Simulation summary

Formula	Symmetry	System	Method	Remark	E_form (E_F at midgap) [eV]
CdZn4O5	#119	Zn-site Cr (CrZn), site 4e at 0 0 0.39, in the growth that favours it most	r2SCAN with HSE06 band edges	further charges may be stable	-0.47
BiSb3Te6	#166	Bi interstitial (Bi_i), in the growth that favours it most	r2SCAN+rVV10 with HSE06 band edges	further charges may be stable	1.96
Zn3SeS2	#9	Se monovacancy (VSe), in the growth that favours it most	r2SCAN with HSE06 band edges	further charges may be stable	2.16
MgPd2PtO6	#65	Mg interstitial (Mg_i), in equilibrium with the phases into which the crystal would decompose	r2SCAN with HSE06 band edges	further charges may be stable	4.10
GaAl2N3	#9	N monovacancy (VN), site 4a at 0.37 0.41 0.12, in the growth that favours it most	r2SCAN with HSE06 band edges	-	2.43
wollastonite (CaSiO3)	P-1	F on O's site, site 2i at 0.24 0.63 0.52, in the growth that favours it most	r2SCAN with HSE06 band edges	-	0.45
WN2	Fd-3m	interstitial N, in equilibrium with the phases into which the crystal would decompose	r2SCAN with HSE06 band edges	further charges may be stable	1.64
CsTmZnSe3	#63	Cs-on-Tm antisite (CsTm), in the growth that favours it most	r2SCAN+rVV10 with HSE06 band edges	further charges may be stable	1.82
InGeO3	P-31m	F on O's site, in the growth that favours it most	r2SCAN with HSE06 band edges	further charges may be stable	0.01
Cu2ScGaO4	#164	O monovacancy (VO), site 2d at 1/3 2/3 0.42, in the growth that favours it most	r2SCAN with HSE06 band edges	further charges may be stable	3.28
AgAlGe2O6	#15	Ag monovacancy (VAg), in equilibrium with the phases into which the crystal would decompose	r2SCAN with HSE06 band edges	further charges may be stable	0.11
sillenite Bi12GeO20	-	O-site F (FO), site 8c at 0.3 0.3 0.3, in the growth that favours it most	r2SCAN with HSE06 band edges	-	-0.15